Simulation summary

formula  system  method  remark  ¹¹⁵In nuclear quadrupole coupling constant (C_Q) [MHz]
underdense amorphous InGaZnO4 of density 5.24 g/cm³  In atom (bonded to 4 O; 3.98 Å from the defect) at an O vacancy (charge 0; the missing O was bonded to 2 Ga and 1 Zn; nearest metals Zn at 1.5 Å, Ga at 1.5 Å, Ga at 2.6 Å, In at 3.3 Å and In at 3.8 Å)  HSE06 on r2SCAN geometries  such values missed their lab check, which had only other elements; a learned potential made the glass; includes a lasting rearrangement of the glass  359